DFT results

## Cd3Zn2Se3STe in Cm
HSE06 hybrid DFT results
remark: without LO-TO splitting
maximum zone-center phonon frequency (no LO-TO splitting): 295 cm⁻¹